Computed values

Ag2CdGeS4 (No. 33)
functional: NEVPT2
Co²⁺ ⁴A_2 → ⁴T_1(F) transition energy: 0.82 eV
energy of the ⁴T_1(⁴P) absorption band of Co²⁺: 2.35 eV